First-principles data

1. (112̄0) CoMoRu₄ surface in P6̄m2, 4.0 Å thick film: hybrid DFT (HSE06) (remark: doubtful) WF 4.15 eV
2. FeNi₂O₄ in Fd3̄m: DFT (LDA) (remark: doubtful) calculated band-gap energy 0.00 eV
3. AgCu2MnSe4 in I-42m: PBEsol+DMFT largest persistent d-electron local moment in the paramagnet 2.742 μB, maximum instantaneous local moment of a d shell 3.147 μB
4. HgPb₂S₅Sn₂ in Cm: DFT (LDA) (remark: doubtful) directionally averaged hole effective mass (harmonic mean) 0.326 m0
5. Al₂BInP₄ in R3m, Sn_Al (site 1 of 2), 1 out of 8: OFR2 calculated widest gap in the density of states around EF 0.394 eV, calculated occupied-unoccupied gap 0.000 eV
6. EuGa in C2/m: PET-OMat-S (machine-learned potential) (remark: without LO-TO splitting) highest phonon wavenumber at q = 0 (without LO–TO splitting) 156 cm-1
7. (110) AuMg₂Sn surface in P4/mmm, 9.2 Å thick film: DFT (r2SCAN) surface energy γ 0.69 J/m2
8. (010) GeNi₅ surface in Cmmm, 20.7 Å thick film: hybrid DFT (HSE06) (remark: doubtful: the cells may be in different spin or electronic states, so their differences needn't come from the stated change) magnetic moment 0.58 μ_B/atom